compound & symmetry & case & functional & remark & result & observed \\
\hline
wurtzite CdTe & - & - & DFT (PBEsol) & - & compression modulus 42 GPa & CdTe (zincblende, F-43m): bulk modulus = 42 GPa \\
Zr7NiSi8 & No. 6 & - & r2SCAN meta-GGA & - & ΔHf -0.8 eV per atom & - \\
Mo2SeS3 & - & sheet, -1.2% uniaxial strain along a shortest lattice vector & DFT-LDA & - & hole eff. mass (directional harmonic avg.) 0.623 mₑ & - \\
ordered Sc0.5Al0.5N & No. 166 & +3% uniaxial strain along [11-20] & PET-OMat-S (machine-learned potential) & without LO-TO splitting & highest optical phonon frequency at Γ 659 1/cm & - \\
PbGe3S4 & Pm & - & r2SCAN+rVV10 & - & S-site bond distance averaged over the first neighbor shell 2.443 Å & - \\
FeCo2Pd & P4mm & +1.2% biaxial strain in the (110) plane & DFT (PBE) & - & cell parameter a 2.632 Å; lattice constant c 7.204 Å; density 9.327 g/cm³; average nearest-neighbour interatomic distance 2.496 Å; shortest bond length from Fe to its first coordination sphere 2.521 Å; longest Fe–neighbour distance in the first coordination sphere 2.721 Å & - \\
fluorite-type SiO2 & - & - & BKS (force field) & - & energy difference ΔE with respect to the P3221 phase 806.5 meV atom⁻¹ & - \\
BaO & No. 129 & on the lattice of PbO & optB88-vdW & - & hole eff. mass (directional harmonic avg.) 1.562 mₑ; second-order elastic constant C11 39.30 GPa; second-order elastic constant C12 120.0 GPa; second-order elastic constant C13 39.72 GPa; second-order elastic constant C33 12.48 GPa & - \\
PdCuCoSn & P3m1 & - & PET-OMat-S (machine-learned potential) & - & ΔHf 0.2 eV per atom & - \\
ordered Zr0.5Ti0.5GeSi & No. 22 & +1.5% biaxial strain in the (001) plane & DFT (PBE) & - & mean density of states in a window of roughly ±0.2 eV centred on EF 0.359 states/eV per atom; energy difference ΔE with respect to the unstrained lattice 5.786 meV atom⁻¹; average in-plane stress (tensile positive) 3.759 GPa & - \\
Al3P2As & No. 25 & - & DFT (PBEsol) & - & average electron effective mass 0.30 mₑ & - \\
ordered Cd0.5Zn0.5S & No. 160 & -1.6% uniaxial strain along [0001] & DFT (PBEsol) & - & hole eff. mass (directional harmonic avg.) 0.326 mₑ; energy difference ΔE with respect to the unstrained lattice 1.769 meV atom⁻¹; uniaxial stress (tension positive) -1.474 GPa & - \\
BaB6 & No. 221 & +3% biaxial strain in the (111) plane & DFT (PBEsol) & - & energy difference ΔE with respect to the unstrained lattice 19.25 meV atom⁻¹; average in-plane stress (tensile positive) 9.089 GPa & - \\
Ta2Nb2VN5 & No. 12 & at 9 GPa & DFT (PBEsol) & - & mean density of states in a window of roughly ±0.2 eV centred on EF 0.451 states/eV per atom & - \\
TiWCo4 & No. 216 & - & DFT (PBEsol) & - & mean density of states in a window of roughly ±0.2 eV centred on EF 1.588 states/eV per atom; spin polarisation in the vicinity of the Fermi level -16.31 %; maximum spin magnetic moment on a single atom 0.428 Bohr magnetons & - \\
ZnO & No. 136 & +2% uniaxial strain along [001] & DFT (PBE) & - & min. optical phonon freq. at Γ (imag. as negative) 50.92 1/cm & - \\
PdMg3 & Pm-3m & - & LAK & without LO-TO splitting & highest optical phonon frequency at Γ 319 1/cm & - \\
HfSn3O8 & No. 3 & - & r2SCAN meta-GGA & doubtful: it includes the strain energy of another functional's geometry & ΔHf -2.4 eV per atom & - \\
Ba2FeNbO6 & No. 123 & - & PET-OMat-S (machine-learned potential) & not the ground state & atomic volume 14 Å³/atom & - \\
ordered Cd0.625Zn0.375S0.875Se0.125 & No. 160 & - & Stillinger-Weber (force field) & - & second-order elastic constant C44 34.25 GPa; νH 0.271; polycrystalline longitudinal sound velocity 5.110 km/s; shear sound speed (polycrystalline) 2.866 km/s; Debye temperature (elastic) 333.1 K & - \\
ordered Al0.5In0.5N & No. 166 & - & DFT (PBEsol) & without LO-TO splitting & highest optical phonon frequency at Γ 607 1/cm & - \\
ordered InP0.375As0.25Sb0.375 & No. 156 & - & PET-MAD-S 1.6 (machine-learned potential) & - & min. optical phonon freq. at Γ (imag. as negative) 20.35 1/cm & - \\
Bi2RuFeO6 & No. 12 & at 1.5 GPa & HSE03 & - & maximum spin magnetic moment on a single atom 4.181 Bohr magnetons & - \\
Y3ScCu4 & No. 229 & -3% biaxial strain in the (001) plane & PET-MAD-S 1.6 (machine-learned potential) & - & atomic volume 19 Å³/atom & - \\